Calculated properties

crystal, space group, theory, maximum local magnetic moment [μB], net magnetization [T], magnitude of the spin polarization at the Fermi level [%], E(lowest non-FM order) − E(FM) [meV per magnetic atom]
GdCuSb2, P4/nmm, r2SCAN meta-GGA, 7.08, 0.00, 0.0, -4